HZO [P-1, triclinic], point defect La_Hf, chemically ordered alloy; r2SCAN with HSE06 band edges + a polaron self-interaction correction (remark: less sure for a partly filled d or f shell; a charge may not be stable; the host's gap may be too narrow; this method missed its lab check); ε(+/0) − Ev 0.80 eV; Ec − ε(+/0) 4.58 eV
carbon [Fd-3m, cubic], point defect In_C, spin state with total moment 2 μB for defect charge +1 and 1 μB for defect charge 0; DD-r2SCAN; ε(+/0) − Ev 0.86 eV; Ec − ε(+/0) 4.72 eV
diamond cubic silicon [Fd-3m, cubic], (Pt_Si–O_i) defect complex, lowest-energy configuration for each charge state; HSE; ε(+/0) − Ev 0.09 eV; pressure coefficient of ε(+1/0) − EV -8 meV/GPa; pressure coefficient of EC − ε(+1/0) -10 meV/GPa
Pb2ZrTiO6 [R3m], vanadium (V, which isn't a vacancy) on Ti's site; G0W0@r2SCAN + r2SCAN relaxation energies (remark: less sure for a partly filled d or f shell; the host's gap is unsure; not converged with the cell's size; not checked against measurements); ε(+/0) − Ev 2.07 eV
diamond-cubic germanium, (N_Ge–Sn_Ge) defect complex, lowest-energy configuration for each charge state; DD-r2SCAN; ε(0/-) − Ev 0.40 eV; pressure coefficient of ε(0/-1) − EV 16 meV/GPa; pressure coefficient of EC − ε(0/-1) 32 meV/GPa
hexagonal La2O3 [P-3m1], N on O's site, net spin 0 μB at charge +7 and 1 μB at charge +6, in a metastable form at charge +6; r²SCAN (remark: it has rearranged away from the named sites; one charge is never the lowest (negative U); an unsure charge correction; this method missed its lab check); ε(7+/6+) − Ev 2.93 eV; Ec − ε(7+/6+) 1.30 eV
monoclinic zirconia [P21/c, monoclinic], (Cl_O–Nb_Zr) defect complex, lowest-energy configuration for each charge state; DD-r2SCAN (remark: not checked against measurements); ε(+/0) − Ev 4.28 eV; pressure coefficient of ε(+1/0) − EV 17 meV/GPa; pressure coefficient of EC − ε(+1/0) -15 meV/GPa
2H-molybdenum disulfide [P63/mmc, hexagonal], point defect C_S, spin state with total moment 0 μB for defect charge 0 and 1 μB for defect charge -1; DD-r2SCAN; ε(0/-) − Ev 0.53 eV; Ec − ε(0/-) 0.83 eV
an extra Ni atom in fluorosilicate glass (SiOF) with 7% F, mean over cells' lowest sites; PBEsol on r2SCAN geometries (remark: not checked against measurements; the glass is a bond-switching model); ε(2+/+) − Ev 0.69 eV; ε(+/0) − Ev 3.27 eV; ε(0/-) − Ev 4.60 eV
rutile titanium dioxide, point defect Vac_Ti, total spin moment of 1 μB in the -1 charge state and 0 μB in the -2 charge state, with a metastable structure in the -2 charge state; r²SCAN (remark: one charge is never the lowest (negative U); depends on the cell's size; this method missed its lab check); ε(-/2-) − Ev 0.88 eV; Ec − ε(-/2-) 1.34 eV
interstitial Sn in PSG, P/Si = 0.125, averaged over the lowest-energy site in each cell; r2SCAN+rVV10 on r2SCAN geometries (remark: not checked against measurements; the glass is a bond-switching model); ε(2+/0) − Ev 2.55 eV
4H-silicon carbide, (Ti_Si–Vac_C) defect complex, lowest-energy configuration for each charge state; HSE (remark: not checked against measurements); ε(2+/+) − Ev 0.86 eV; pressure coefficient of ε(+2/+1) − EV -4 meV/GPa; pressure coefficient of EC − ε(+2/+1) 6 meV/GPa
monoclinic HfO2 [P21/c], Si on Hf's site next to Si on Hf's site, net spin 0 μB at charge -2 and 1 μB at charge -3, in a metastable form at charge -2; HSE (remark: one charge is never the lowest (negative U); the pair isn't bound at some charges); ε(2-/3-) − Ev 5.47 eV; Ec − ε(2-/3-) 0.25 eV
IGZO [P2/m, monoclinic], (Si_Ga–Vac_Ga) defect complex, cation-ordered structure, total magnetic moment 1 μB for q = +1 and 0 μB for q = 0; HISS (remark: one charge is never the lowest (negative U); this method missed its lab check); ε(+/0) − Ev 2.16 eV; Ec − ε(+/0) 1.88 eV
NH3_Se defect in free-standing single-layer 2H-WSe2; dielectric-dependent range-separated hybrid r2SCAN (remark: such values missed their lab check); ε(2+/+) − Ev 0.40 eV; Ec − ε(2+/+) 2.18 eV; CTL (+2/+1) w.r.t. vacuum -5.37 eV
galena (PbS) [Fm-3m], interstitial Na; DD-RSH-CAM + a hydrogenic model with r2SCAN's band mass (remark: a lower state may be missing; spin-orbit coupling matters here, and is left out; this method missed its lab check); ε(+/0) − Ev 0.59 eV; Ec − ε(+/0) 0.00 eV